First-principles data

NbV2O3 (space group P4/mmm, tetragonal) / r2SCAN meta-GGA / ratio of the second-greatest to the greatest of the three principal plasma energies: 1 / share of sunlight that a flat surface absorbs: 48 % / transmittance of daylight through a film 10 nm thick: 26 % / plasmonic quality −ε1/ε2 at 633 nm: 0.00 / reflectance at 633 nm: 51 % / contrast of the reflectance between polarisations at 633 nm: 6 points
PdAu3S8 (space group P2/m, monoclinic) / r2SCAN meta-GGA / ratio of the second-greatest to the greatest of the three principal plasma energies: 0.85 / share of sunlight that a flat surface absorbs: 51 % / plasmonic quality −ε1/ε2 at 1064 nm: 1.40 / reflectance at 1064 nm: 77 % / contrast of the reflectance between polarisations at 1064 nm: 19 points
La8Ga7Si9 (space group P-6m2, hexagonal) / r2SCAN+rVV10 / ratio of the second-greatest to the greatest of the three principal plasma energies: 1 / share of sunlight that a flat surface absorbs: 42 % / transmittance of daylight through a film 10 nm thick: 35 % / plasmonic quality −ε1/ε2 at 633 nm: 0.38 / reflectance at 633 nm: 56 % / contrast of the reflectance between polarisations at 633 nm: 14 points
CaLaIn6 (space group Fm-3m, cubic) / r2SCAN meta-GGA / ratio of the second-greatest to the greatest of the three principal plasma energies: 1 / share of sunlight that a flat surface absorbs: 23 % / transmittance of daylight through a film 10 nm thick: 22 % / plasmonic quality −ε1/ε2 at 800 nm: 0.79 / reflectance at 800 nm: 77 % / contrast of the reflectance between polarisations at 800 nm: 0 points
Li4Bi3 (space group Pmmm, orthorhombic) / r2SCAN meta-GGA / ratio of the second-greatest to the greatest of the three principal plasma energies: 0.53 / share of sunlight that a flat surface absorbs: 31 % / transmittance of daylight through a film 10 nm thick: 42 % / plasmonic quality −ε1/ε2 at 633 nm: 1.27 / reflectance at 633 nm: 63 % / contrast of the reflectance between polarisations at 633 nm: 69 points
Ti3O2N2 (space group Cmmm, orthorhombic) / r2SCAN meta-GGA / ratio of the second-greatest to the greatest of the three principal plasma energies: 0.95 / share of sunlight that a flat surface absorbs: 51 % / transmittance of daylight through a film 200 nm thick: 1 % / plasmonic quality −ε1/ε2 at 555 nm: 0.00 / reflectance at 555 nm: 19 % / contrast of the reflectance between polarisations at 555 nm: 13 points
Sc5N4H (space group I4/m, tetragonal) / r2SCAN meta-GGA / ratio of the second-greatest to the greatest of the three principal plasma energies: 1 / share of sunlight that a flat surface absorbs: 60 % / transmittance of daylight through a film 200 nm thick: 1 % / plasmonic quality −ε1/ε2 at 555 nm: 0.00 / reflectance at 555 nm: 20 % / contrast of the reflectance between polarisations at 555 nm: 3 points
La4ON2 (space group R-3m, rhombohedral) / r2SCAN meta-GGA / ratio of the second-greatest to the greatest of the three principal plasma energies: 1 / share of sunlight that a flat surface absorbs: 47 % / transmittance of daylight through a film 10 nm thick: 72 % / plasmonic quality −ε1/ε2 at 633 nm: 0.75 / reflectance at 633 nm: 53 % / contrast of the reflectance between polarisations at 633 nm: 2 points
LaBiTe5 (space group Cmcm, orthorhombic) / r2SCAN+D4 / ratio of the second-greatest to the greatest of the three principal plasma energies: 0.98 / share of sunlight that a flat surface absorbs: 40 %
TaZn2Ga (space group P4/mmm, tetragonal) / r2SCAN meta-GGA / ratio of the second-greatest to the greatest of the three principal plasma energies: 1 / share of sunlight that a flat surface absorbs: 49 % / transmittance of daylight through a film 10 nm thick: 25 % / plasmonic quality −ε1/ε2 at 633 nm: 0.00 / reflectance at 633 nm: 43 % / contrast of the reflectance between polarisations at 633 nm: 5 points
Ta2Zn3Al14Si (space group R-3m, rhombohedral) / r2SCAN meta-GGA / ratio of the second-greatest to the greatest of the three principal plasma energies: 1 / share of sunlight that a flat surface absorbs: 26 % / transmittance of daylight through a film 10 nm thick: 11 % / plasmonic quality −ε1/ε2 at 633 nm: 0.40 / reflectance at 633 nm: 69 % / contrast of the reflectance between polarisations at 633 nm: 2 points
Li3In3Ge2 (space group P63/mcm, hexagonal) / r2SCAN meta-GGA / ratio of the second-greatest to the greatest of the three principal plasma energies: 0.71 / share of sunlight that a flat surface absorbs: 18 % / transmittance of daylight through a film 10 nm thick: 14 % / plasmonic quality −ε1/ε2 at 532 nm: 1.52 / reflectance at 532 nm: 81 % / contrast of the reflectance between polarisations at 532 nm: 12 points
Mg4Ag3 (space group I4/mmm) / r2SCAN meta-GGA / ratio of the second-greatest to the greatest of the three principal plasma energies: 1 / share of sunlight that a flat surface absorbs: 20 % / transmittance of daylight through a film 200 nm thick: 0.00 % / plasmonic quality −ε1/ε2 at 555 nm: 1.73 / reflectance at 555 nm: 81 % / contrast of the reflectance between polarisations at 555 nm: 1 points
CuGe2AsTe (space group P21/c, monoclinic) / r2SCAN+rVV10 / ratio of the second-greatest to the greatest of the three principal plasma energies: 0.70 / share of sunlight that a flat surface absorbs: 62 % / transmittance of daylight through a film 10 nm thick: 44 % / plasmonic quality −ε1/ε2 at 1064 nm: 0.00 / reflectance at 1064 nm: 38 % / contrast of the reflectance between polarisations at 1064 nm: 53 points
PbBi6S4 (space group R-3m) / r2SCAN meta-GGA (remark: only rough, in a semimetal) / ratio of the second-greatest to the greatest of the three principal plasma energies: 1
Pr4BiPdTe3 (space group R3m, rhombohedral) / r2SCAN+rVV10 / ratio of the second-greatest to the greatest of the three principal plasma energies: 1 / share of sunlight that a flat surface absorbs: 56 % / transmittance of daylight through a film 10 nm thick: 53 % / plasmonic quality −ε1/ε2 at 633 nm: 0.00 / reflectance at 633 nm: 24 % / contrast of the reflectance between polarisations at 633 nm: 1 points